DFT results

HfRhPtCu [Pmmm] was studied in r2SCAN, where its mean interband ε2 from 800 to 2500 nm equals 14. Sc4SiAsTe2 [P2/m, No. 10] was studied in r2SCAN, where its mean interband ε2 from 800 to 2500 nm equals 5.7.